Calculated properties

At the r2SCAN meta-GGA level, La2CuSi (Pmmm) (on the lattice of La2AgSi) shows a theoretical energy band gap of 0.0 eV.
At the HSE06 hybrid DFT level, ZnSnP2 (P-4m2) (-1% biaxial strain in the (001) plane) shows a theoretical energy band gap of 1.4 eV. In the lab, unstrained ZnSnP2 (chalcopyrite, I-42d) shows a band gap of 1.45 eV.
At the HSE06 hybrid DFT level, Ca2CdAsSb (Cmc2_1) (on the lattice of Ca2MgAsSb) shows a theoretical energy band gap of 1.3 eV.
At the HISS level, MgSnS2 (R-3m) (at 2 GPa) shows a theoretical energy band gap of 0.4 eV.
At the HSEsol+SOC level, Ga2GeSe (I-42d) shows a theoretical energy band gap of 1.1 eV.
According to rSCAN, YNbAl4 (F-43m) has a theoretical energy band gap of 0.0 eV.
At the HSE06 hybrid DFT level, RbNaCdSe2 (I-4m2) (on the lattice of RbNaCdS2) shows a theoretical energy band gap of 2.1 eV.
According to HSE06 hybrid DFT, Pb3STe2 (C2/m) has a theoretical energy band gap of 1.0 eV.
According to PBEsol+DMFT, Zr3NiN (Cmcm) has a theoretical energy band gap of 0.0 eV.
At the TASK level, In4GaAsP4 (Imm2) shows a theoretical energy band gap of 1.5 eV.
According to DFT (PBEsol), K2TlVSe4 (I-42m) (-1% uniaxial strain along [001]) has a theoretical energy band gap of 1.2 eV.
At the GFN1-xTB (tight binding) level, B4As3P (P-43m) shows a theoretical energy band gap of 1.4 eV.
At the DFT-LDA level, ZnInAlS4 (I-4) (on the lattice of ZnGaAlS4) shows a theoretical energy band gap of 2.2 eV.
According to BLYP, ScIn3AlN5 (R3m) (+1% uniaxial strain along [1-100]) has a theoretical energy band gap of 0.7 eV.
At the HSEsol+SOC level, Y3N2 (P-3m1) shows a theoretical energy band gap of 0.0 eV.
At the HSE06 hybrid DFT level, SrCuPtSn2 (I-4m2) shows a theoretical energy band gap of 0.0 eV.
At the PBE0 level, SnSi4 (Imm2) shows a theoretical energy band gap of 1.4 eV.
According to DD-RSH-CAM+SOC, Zn2SnSiP4 (I-4) has a theoretical energy band gap of 2.0 eV.
According to HSE06 hybrid DFT, LaO2 (Amm2) has a theoretical energy band gap of 4.3 eV.
At the DFT (PBEsol) level, NaCuC2 (P4/mmm) (+2% biaxial strain in the (110) plane) shows a theoretical energy band gap of 1.0 eV.
At the r2SCAN0 level, K2SrPb2Se4 (C2/m) shows a theoretical energy band gap of 2.4 eV.
According to PBEsol+DMFT, Sc6Co2Ni3Pt (I4mm) has a theoretical energy band gap of 0.0 eV.
According to DFT-LDA, Rb2HfI6 (R-3) has a theoretical energy band gap of 2.1 eV.
At the DD-RSH-CAM level, TlGaCl6 (R-3) shows a theoretical energy band gap of 3.0 eV.